α-cristobalite SiO2(101) with 4.9 single silanols per nm², band of the bend of OH bonded to Si (mixed with the Si-O stretch of OH bonded to Si; 3 modes per cell) at the reacting site after the step O-HfCl3* + O → O-HfOCl2* + Cl (earlier: HfCl4 binds at O-H and loses Cl as HCl), 1.6 nm² cell / rev-vdW-DF2 (remark: not checked against measurements; the product may have lower forms) / infrared intensity per cell for polarization perpendicular to the surface: 210 km/mol